- BaYMn₄P₄ (space group P4/mmm), pressurized to 3 GPa: GGA-PBEsol change in volume -2.499 %
- Mn₂CoGe (space group F4̄3m), pressurized to 16 GPa: r²SCAN (remark: doubtful: the cells may be in different spin or electronic states, so their differences needn't come from the stated change) change in volume -16.23 %
- Zr₃S₄Te₂ (space group P3m1), pressurized to 3 GPa: r2SCAN+D3(BJ) change in volume -7.205 %
- SrBi2TiO6 (space group R3), at 3 GPa: HSE change in volume -4.082 %
- V2B (space group I4/mcm), at 5 GPa: r²SCAN change in volume -1.873 %
- Cr₂PdTe₆ (space group P3̄1m), pressurized to 2 GPa: GGA-PBEsol change in volume -3.632 %
- AlGa₅N₅As (space group P3m1), pressurized to 6 GPa: r2SCAN+rVV10 change in volume -3.465 %
- Cd₃Zn₅S₄Se₄ (space group P3m1), pressurized to 6 GPa: HSE change in volume -7.927 %